Calculated properties

We ran HSE06 ΔSCF on r²SCAN+rVV10 geometries on a C atom (bonded to 3 H and Si; one of 3 alike) of intact adsorbed SiMe3(NMe2) on bare Cu2O(111) (coverage 0.81 per nm²) (remark: its lab check passed, but had no case like this; another termination may be more stable; the surface is metastable, as it has a lower form) and found that its core-level C 1s binding energy (from the vacuum level of the adsorbate-free surface, calibrated to one measured line) is 289.55 eV.
We ran rev-vdW-DF2 on SiH3SiH2 on Si-terminated C54 TiSi2(111) with preadsorbed CH3 (10.3 nm⁻²) (A = 1.36 nm²) (remark: the surface itself rearranges; the layer rearranges into a higher form than its reference, and a lower one may exist; an adsorbed state may be short-lived; the layer has a lower arrangement that the search missed; may include a further rebuilding of the surface) and found that its shortest bond from adsorbate Si to surface Si is 2.29 Å, its shortest bond from adsorbate Si to surface Ti is 3.16 Å, its shortest bond from adsorbate H to surface Ti is 2.05 Å, its longest Si-H bond length within the adsorbate is 1.54 Å and its Si-Si bond length within the adsorbate is 2.37 Å.
We ran HISS on Zr-site Pt (Pt_Zr) in monoclinic ZrO2 (spin-polarized, total moment 0 μB at charge state -2 and 1 μB at charge state -3) (remark: one charge is never the lowest (negative U); the host also self-traps holes; such values missed their lab check) and found that its emission width at 0 K (hole capture at charge -3) is 0.68 eV.
We ran r²SCAN on an extra F atom in amorphous Ta36Si14N50 (in one cell, at the most stable site, with nearby atoms Ta 2.22, Ta 2.35, Ta 2.40, Ta 2.56 Å away) (remark: a most stable site has a host atom moved to another place, and a lower one may have been missed; a learned potential made the glass) and found that its vibrational frequency of F in the fixed host (lowest of three modes) is 223 cm⁻¹, its vibrational frequency of F in the fixed host (middle of three modes) is 255 cm⁻¹ and its vibrational frequency of F in the fixed host (highest of three modes) is 347 cm⁻¹.
When a surface Ti atom (bonded to 5 N, and to C of the adsorbate; 0.1 Å below the adsorbate-free surface's top heavy atom; one of 4 alike) beside reacted CF (split into C (on N and Ti) and F (on Ti)) on clean TiN(100) (surface coverage 0.86 nm⁻²) is calculated with PBEsol ΔSCF on r²SCAN+rVV10 geometries (remark: its lab check passed, but had no case like this; other products may be lower), the core-level Ti 2p3/2 binding-energy shift (relative to the substrate's own line) is 0.10 eV.
When the gas-phase dissociative ionization e⁻ + TePhCl → TePh + Cl⁺ + 2 e⁻ is calculated with CCSD(T)//ωB97X-D3(BJ) (remark: not checked against measurements), the thermochemical threshold energy at 0 K is 15.46 eV.
We ran PBEsol ΔSCF on r²SCAN geometries on a complex of As-site S and the Ga vacancy (S_As–V_Ga) in CuAu-I ordered InGaAs2 (In and Ga in alternate (001) planes (the real alloy is mostly random), charge -2, atom: S with 1 Ga at 2.35 Å and 2 In at 2.56 Å, part of the defect) (remark: such values missed their lab check, which had only other elements; one k-point can split like atoms by about 0.3 eV) and found that its core-level S 2p binding-energy shift (relative to S on As's site at charge +1) is -1.09 eV.
We ran RPBE on r²SCAN geometries on Ti-site vanadium in TiAl3 (I4/mmm) (remark: not checked against measurements) and found that its solution energy (against bulk V and bulk Ti) is 0.47 eV.
We ran r²SCAN on an In-site vacancy near the interface of Al2O3 atop In-terminated InP(001) (site 1.2 Å inside InP from interface 1, where the upper (001) face of InP, terminated by cations, meets Al2O3, with 2 O and 2 P nearest neighbours) (remark: one site in one model; one charge is only metastable; the defect moves or rebonds away from this site; includes a wider rearrangement of the stack; not converged with the cell's size; a charge may be bound only by the small cell; the same calculation in HSE06 missed its lab check) and found that its transition level above valence band of InP (+2/+1) is -0.10 eV.
When the reaction Rh(MeCp)(chd)* → Rh(cyclo[C(CH2)CHCHCHCH])(chd)* + H* on Rh(211) precovered with 7.9 NH per nm² (1.78 nm² cell, chd: 1,3-cyclohexadiene) is calculated with rev-vdW-DF2 (remark: this method missed its lab check on clean surfaces' barriers), the activation barrier from the adsorbed reactant is 1.51 eV and the energy of the transition state relative to the gas-phase reactant is 0.51 eV.
We ran PBEsol on HSE06 geometries on Zn-site vanadium in B4 ZnO (charge +1, spin 1, about C3v symmetry, nucleus: Zn with 4 O at 1.96 to 2.02 Å, 3.26 Å from the atom with the most spin, mean of 3 alike) (remark: the isotropic part lacks core polarization) and found that its isotropic ⁶⁷Zn hyperfine coupling a is 5.55 MHz and its axial ⁶⁷Zn hyperfine coupling b (A∥ = a + 2b) is 0.14 MHz.
We ran B3LYP-D4/C-PCM on acidic Sn–O hydrolysis (cluster: Sn(OH)3-OSn(OH)3, model for: SnO2, etchant: aq. H3O⁺) (reactants plus 2 explicit H2O, etchant conc. 1 M, hydrolysis route) (remark: this method missed its lab check; rough, as its top isn't a saddle; the metal has fewer neighbors than in many solids, so may react far more easily than its film; the metal may hold too few waters; ωB97M-V's barriers on metals are below measured ones; forms with a further bridge, which can be much lower, were left out) and found that its Gibbs energy rise at 25 °C (between the two points that set ωB97M-V's barrier) is 37.4 kJ/mol.
We ran PBEsol on HSE06 geometries on a complex of Al-site Y and Al-site Y (Y_Al–Y_Al) in w-AlN (charge -1, spin 1/2, about Cs symmetry, nucleus: Al with 4 N at 1.85 to 1.90 Å, 3.18 Å from the atom with the most spin, mean of 2 alike) (remark: rough, as it's sensitive to the k-mesh; the isotropic part lacks core polarization) and found that its isotropic ²⁷Al hyperfine coupling a is 28.1 MHz and its axial ²⁷Al hyperfine coupling b (A∥ = a + 2b) is 0.47 MHz.
We ran r²SCAN on a Zn atom (bonded to 4 O; 2.59 Å from the defect) at interstitial H (charge -1; as a hydroxyl; nearest metals Zn at 2.5 Å, Zn at 2.6 Å, Zn at 2.6 Å, Zn at 2.7 Å and In at 2.7 Å) in a-InZnO (In:Zn = 1:5) (remark: not checked against measurements; a learned potential made the glass; it may ionize in a larger cell; metals trap two of the electrons, and in HSE06 such forms are almost never as stable as charge +1; includes a lasting rearrangement of the glass; without the cell's charged background, about 0.2 eV higher per unit of positive charge; with the core hole its sign may differ) and found that its initial-state Zn 1s binding-energy shift (relative to its element's mean in the defect-free film) is -0.23 eV and its initial-state Zn 1s binding-energy shift (relative to the same atom without the defect) is -0.20 eV.
We ran HSE06 (relaxed in HSE06) on H interstitial in amorphous Sn-Zn-O (Sn:Zn = 1:2) (Fermi level at the conduction band edge, relative to ½H2) (remark: a learned potential made the glass; not checked against measurements) and found that its standard deviation over sites of the formation energy (charge +1) is 0.21 eV.
We ran transition-state theory with Eckart tunneling on PW6B95-D3(BJ)//ωB97X-D3(BJ) on the gas-phase silylation Ti(CH3)2Cp2 + SiH4 → Ti(SiH3)(CH3)Cp2 + CH4 (remark: not checked against measurements) and found that its log10 of the rate constant in cm³ molecule⁻¹ s⁻¹ (100 °C, high-pressure limit) is -28.9, its log10 of the rate constant in cm³ molecule⁻¹ s⁻¹ (200 °C, high-pressure limit) is -25.9, its log10 of the rate constant in cm³ molecule⁻¹ s⁻¹ (300 °C, high-pressure limit) is -23.9 and its log10 of the rate constant in cm³ molecule⁻¹ s⁻¹ (400 °C, high-pressure limit) is -22.5.